Computed values

HSE06 predicts that neutral antisite Al on the Ni sublattice (Al(Ni)) in cubic NbCoNiAl (#216) (32-atom cell) has a N(E) within ~0.4 eV of EF of 0.353 states/eV per atom, a spin polarization around the Fermi energy of 0.24 %, a cell spin magnetic moment of 15.42 μ_B and a maximum local spin moment of 1.761 μ_B.
PBEsol gives orthorhombic V2Ru (#63) a N(E) within ~0.2 eV of EF of 0.682 states/eV per atom.
HISS gives the (001) surface of monoclinic CaV2O6 (#15) (5.6 Å film) a calculated VBM–CBM gap of 5.3 eV.
HSE06 predicts that tetragonal La2SbTe3 (#129) has a calculated VBM–CBM gap of 0.0 eV.
PET-OMat-S (machine-learned potential) gives Pd4Ni4Pt (I4/mmm) a modulus of rigidity (Hill average) of 62.99 GPa, a modulus of elasticity (Hill average) of 169.4 GPa, an elastic constant C11 of 278.1 GPa, an elastic constant C12 of 116.6 GPa, an elastic constant C13 of 158.3 GPa and an elastic constant C33 of 216.6 GPa.
PBEsol gives Si substituting for Ge in ZrCuGeAs (P4/nmm) (12.5% Si) a N(E) within ~0.4 eV of EF of 0.183 states/eV per atom.
HSE06 gives a Cd substitutional on Ca (Cd(Ca)) in monoclinic Ca2YAu2AgIn3 (#8) (1 in 6) a N(E) within ~0.4 eV of EF of 0.392 states/eV per atom.
r2SCAN gives the (010) surface of LaCo2Ga5 (Immm) (17.1 Å film) a vacuum work function of 4.1 eV.
HISS predicts that triclinic K2N2O5 (#1) (remark: doubtful: the cell isn't fully relaxed) has a calculated largest spacing between adjacent energy levels near the Fermi level of 5.256 eV and a calculated energy gap between occupied and unoccupied states of 5.256 eV.
r2SCAN predicts that the (010) surface of monoclinic NiV2S4 (#12) (4.8 Å film) has an average distance from each atom to its closest neighbor of 2.248 Å, a separation of the film's two opposite outermost atomic planes of 3.830 Å and a shortest interatomic contact of 2.207 Å.
LDA gives the (110) surface of tetragonal BeCN2 (#122) (13.6 Å film) a VBM depth below vacuum of 6.6 eV.
HSEsol gives the (110) surface of monoclinic V2IrTe6 (#12) (7.7 Å film) a net magnetization of 0.3 μB per atom.
r2SCAN+SOC gives orthorhombic La3Al2Sn2 (#71) a calculated VBM–CBM gap of 0.0 eV.
revTPSS predicts that cubic ordered Mg0.25Hg0.75S (#215) has a calculated VBM–CBM gap of 0.5 eV.
PBEsol predicts that a Zn substitutional on Hg (Zn(Hg)) (next to 2 Se and 2 Te) in orthorhombic Hg3SeTe2 (#44) (1 in 15) has a substitutional energy of -0.6 eV.
r2SCAN gives a Ca substitutional on Ba (Ca(Ba)) in cubic BaAgSi (#198) (1 in 8) a length of lattice vector a of 6.867 Å, an average distance from the dopant site to its 20 nearest neighbors of 3.845 Å and a relative variation of the volume per atom of -1.680 %.